First-principles data

PBEsol on r2SCAN geometries run on GaP in F-43m, recoiling P atom, E_recoil = 14.3 eV, single run, T = 0 K, N = 144 atoms, CN = 4 (Ga), PKA direction [0.75 0.4 1], 54° off the PKA→Ga bond vector, impact parameter b = 1.3 Å to P 3.6 Å ahead (remark: not checked against measurements) finished: maximum potential energy along the trajectory relative to the perfect crystal = 10.82 eV
RPBE on r2SCAN geometries run on ordered In0.5Ga0.5As, recoiling In atom, CuAu-ordered zinc blende, PKA bonded to 4 As, 144-atom supercell, 0 K, recoil ≈3° off [111], 2° from the nearest bond direction, impact parameter 0.1 Å to the As atom 2.6 Å ahead, single trajectory at E_PKA = 10.9 eV (remark: not checked against measurements) finished: maximum potential energy along the trajectory relative to the perfect crystal = 7.94 eV